First-principles data

rhombohedral Al₅N₂P₃ (space group R3m, No. 160)
functional: DFT (r2SCAN)
remark: doubtful: the gap is so narrow that the bands may be inverted
hole mass (harmonic mean over directions): 0.405 m_e